First-principles data

When the reaction AlHF2* → AlF2* + H* on Al-terminated Ni2Al3(10-11) is calculated with rev-vdW-DF2 (remark: this method puts whole depositions too far uphill), the reaction energy at infinite separation of the adsorbed species is 0.30 eV.
We ran rev-vdW-DF2 on the reaction Co(tmeda)Cl2* → Co(CH3N(CH3)CH2CHN(CH3)CH3)Cl2* + H* on Si-terminated CoSi2(111) (tmeda: tetramethylethylenediamine) (remark: this method puts whole depositions too far uphill; a bond is so stretched that an adsorbate may be little more than its pieces) and found that its reaction energy at infinite separation of the adsorbed species is -0.25 eV.
We ran optB88-vdW//rev-vdW-DF2 on the step MoO$_2$Br$_2$* + SiH$_3$* → MoO$_2$Br* + SiH$_3$Br* on the Mo/Si-terminated (110) facet of tetragonal MoSi$_2$ (remark: this method puts whole depositions too far uphill) and found that its reaction energy at infinite separation of the adsorbed species is 0.22 eV.
When the reaction Zr(CH3O)(MeCp)2(CH3)* → Zr(cyclo[C(CH2)CHCHCHCH])(CH3O)(MeCp)(CH3)* + H* on Al-terminated D023-ZrAl3(110) is calculated with rev-vdW-DF2 (remark: this method puts whole depositions too far uphill), the reaction energy at infinite separation of the adsorbed species is -0.02 eV.
We ran rev-vdW-DF2 on CH$_3$CH(CH$_3$)OH* → CH$_3$C(CH$_3$)OH* + H* on Pt(111) (remark: not checked against measurements) and found that its reaction energy at infinite separation of the adsorbed species is -0.25 eV.
When the etch step (*C)2CH2 → the surface without it + CH2(g) (CH2 leaving; once the site has reacted with 1 H2) on diamond(111) with one H on each top C atom (0.88 nm² cell) is calculated with r²SCAN+rVV10 (remark: this method missed its lab check on desorption), the reaction energy E$_{rxn}$ with the separated products as the final state is 3.70 eV.
We ran RPBE//rev-vdW-DF2 on the reaction H2* + Cl* → HCl* + H* on Ni-terminated δ-Ni2Si(100) (axes b < a < c) precovered with 5.7 Cl per nm² (1.05 nm² cell) (remark: not checked against measurements; an adsorbed state may be short-lived) and found that its reaction energy at infinite separation of the adsorbed species is 0.30 eV.
When the reaction Ta((CH3)3CN)(HN(CH3)2)(N(CH3)2)(NH2)* → Ta((CH3)3CN)(N(CH3)2)(NH2)* + HN(CH3)2* on N-terminated ε-TaN(10-11) is calculated with rev-vdW-DF2 (remark: this method puts whole depositions too far uphill), the reaction energy at infinite separation of the adsorbed species is -1.22 eV.
When Si$_3$H$_8$* → SiH$_3$SiH$_2$SiH$_2$* + H* on Si-precovered Co/Si-terminated CoSi(100) (13.7 Si/nm²) (1.17 nm² cell) is calculated with RPBE//rev-vdW-DF2 (remark: not checked against measurements), the reaction energy at infinite separation of the adsorbed species is -1.23 eV.
We ran r²SCAN+rVV10//rev-vdW-DF2 on the reaction SiBrI* → SiI* + Br* on Si-terminated ZrSi2(021) (axes c < a < b) (remark: not checked against measurements) and found that its reaction energy at infinite separation of the adsorbed species is -1.03 eV.
We ran RPBE//r²SCAN+rVV10 on the etch step (*As)2(*AsH)InF → the surface without it + InF(g) (InF leaving; once the site has reacted with 1 HF) on clean InAs(110) surface (1.57 nm² cell) (remark: not checked against measurements; it's only for a move to another site) and found that its ΔE to the adsorbed final state, prior to desorption is 0.95 eV.
We ran PBE0-D3(BJ) on r²SCAN+rVV10 geometries on the reaction Ta-O + H2S → Ta-SH + H-O of one molecule with one Ta-O bond in amorphous Ta2O5 (at one 2.02 Å bond picked as typical, with the attacked Ta bonded to 6 O, and the leaving O to 2 Ta at an angle of 167° to the bond) (remark: the same calculation in r2SCAN+rVV10 missed its lab check on reaction energies; a learned potential made the glass; other bonds change too; the search is unsure in glasses with a metal; the attacked bond doesn't fully break) and found that its ΔE$_r$ with respect to the isolated gas molecule and the empty glass host (exothermic if < 0) is 0.87 eV.
We ran optB88-vdW//rev-vdW-DF2 on the elementary step N$_2$O* → NO* + N* on Cl-covered Ir(111) with 7.8 preadsorbed Cl atoms per nm² (1.03 nm² cell) (remark: not checked against measurements; the layer rearranges into a higher form than its reference, and a lower one may exist; the search may have missed a lower arrangement of the layer) and found that its reaction energy at infinite separation of the adsorbed species is -0.31 eV.
When SiHCl$_3$* → SiHCl$_2$* + Cl* on Ni-precovered Ni/Si-terminated NiSi(111) (7.8 Ni/nm²) (1.16 nm² cell) is calculated with rev-vdW-DF2 (remark: not checked against measurements; an adsorbed state may be short-lived; it may split as it lands), the reaction energy at infinite separation of the adsorbed species is -1.10 eV.
We ran optB88-vdW//rev-vdW-DF2 on the dissociation of adsorbed Al(CH$_3$)F$_2$ into adsorbed Al(CH$_3$)F and F on the Al/Ru-terminated RuAl(110) surface (remark: this method puts whole depositions too far uphill) and found that its reaction energy at infinite separation of the adsorbed species is 0.59 eV.
When CH$_3$OH(ads) → CH$_3$(ads) + OH(ads) on O-covered Ru(0001), initial O coverage 11.8 atoms nm⁻² (1.02 nm² cell) is calculated with r²SCAN+rVV10//rev-vdW-DF2 (remark: not checked against measurements), the reaction energy at infinite separation of the adsorbed species is 0.44 eV.
We ran PBE0-D3(BJ) on r²SCAN+rVV10 geometries on the reaction Ga-O + HF → Ga-F + H-O of one molecule with one Ga-O bond in amorphous Ga2O3 (at one 1.84 Å bond picked as typical, with the attacked Ga bonded to 5 O, and the leaving O to 3 Ga at angles of 99° and 129° to the bond) (remark: the same calculation in r2SCAN+rVV10 missed its lab check on reaction energies; a learned potential made the glass; other bonds change too; the search is unsure in glasses with a metal; the attacked bond doesn't fully break) and found that its ΔE$_r$ with respect to the isolated gas molecule and the empty glass host (exothermic if < 0) is -0.38 eV.
When the reaction Pt(MeCp)Me3 → Pt(MeCp)Me2* + Me* (dissociative adsorption) on bare Cu(111) (0.88 nm² cell) is calculated with r²SCAN+rVV10 (remark: not checked against measurements; other bonds change too), the reaction energy relative to the separated reactants is -2.12 eV.
When the reaction SiH3CH3* → CH3* + SiH3* on Si-terminated NbSi2(10-12) precovered with 6.5 Br per nm² (1.53 nm² cell) is calculated with optB88-vdW//rev-vdW-DF2 (remark: not checked against measurements; the surface itself rearranges; an adsorbed state may be short-lived), the reaction energy at infinite separation of the adsorbed species is 0.33 eV.
When the reaction N-H* + SiH2(NEt2)2 → N-SiH2(NEt2)* + HNEt2 (first ligand exchange) on Si(100)-2×1 saturated with coadsorbed NH$_2$ and H (one pair per dimer, all NH$_2$ on one side of the row) (1.18 nm² cell) is calculated with rev-vdW-DF2//r²SCAN+rVV10 (remark: not checked against measurements; the by-product is still bonded), the ΔE (separated reactants → adsorbed products, before desorption) is -0.13 eV and the desorption energy of the gas-phase product is 0.33 eV.
When the reaction Al-N + CH3OH → Al-OCH3 + H-N of one molecule with one Al-N bond in amorphous phase of AlN (at one 1.92 Å bond picked as typical, with the attacked Al bonded to 4 N, and the leaving N to 4 Al at angles of 102°, 106° and 124° to the bond) is calculated with rev-vdW-DF2 on r²SCAN+rVV10 geometries (remark: the same calculation in r2SCAN+rVV10 missed its lab check on reaction energies; a learned potential made the glass; other bonds change too; the search is unsure in glasses with a metal; the molecule falls apart with no barrier; the attacked bond doesn't fully break), the ΔE$_r$ with respect to the isolated gas molecule and the empty glass host (exothermic if < 0) is 4.93 eV.
When the reaction HfCpCl3* → HfCl3* + (Cp)* on Si-terminated HfSi(210) (axes b < c < a) is calculated with rev-vdW-DF2 (remark: this method puts whole depositions too far uphill), the reaction energy at infinite separation of the adsorbed species is -0.05 eV.
We ran optB88-vdW//rev-vdW-DF2 on the elementary step CH$_3$OH* → CH$_2$OH* + H* on Br-covered Mo(321) with 6.3 preadsorbed Br atoms per nm² (1.11 nm² cell) (remark: not checked against measurements; the layer rearranges into a higher form than its reference, and a lower one may exist) and found that its reaction energy at infinite separation of the adsorbed species is 0.18 eV.
When the reaction Si-N + H2 → Si-H + H-N of one molecule with one Si-N bond in amorphous phase of Si$_4$O$_5$N$_2$ (mean over 3 typical bonds) is calculated with rev-vdW-DF2 on r²SCAN+rVV10 geometries (remark: the same calculation in r2SCAN+rVV10 missed its lab check on reaction energies; a learned potential made the glass; at some sites the attacked bond doesn't fully break), the ΔE$_r$ with respect to the isolated gas molecule and the empty glass host (exothermic if < 0) is 1.41 eV.